DFT results

PBE+D3(BJ) run on ZrSiTe (P4/nmm, No. 129), uniaxial ε_[110] = -3%, ε⊥ = 0 finished: energy relative to the unstrained structure = 15.95 meV/atom, uniaxial stress (tension positive) = -8.387 GPa
SevenNet-0 (machine-learned potential) run on InNO4 (P3221, No. 154), -1% axial strain in the [11-20] direction finished: energy relative to the unstrained structure = 0.095 meV/atom, uniaxial stress (tension positive) = -0.264 GPa
PET-OMAD-S (machine-learned potential) run on Mg2Zn3O5 (R-3m, No. 166), +2% axial strain in the [11-20] direction finished: energy relative to the unstrained structure = 2.720 meV/atom, uniaxial stress (tension positive) = 4.433 GPa
SevenNet-0+D3(BJ) (machine-learned potential) run on orthorhombic MgSiN2, under biaxial strain of -2% in the (100) plane finished: energy relative to the unstrained structure = 8.959 meV/atom, average in-plane normal stress (+ tensile, − compressive) = -6.841 GPa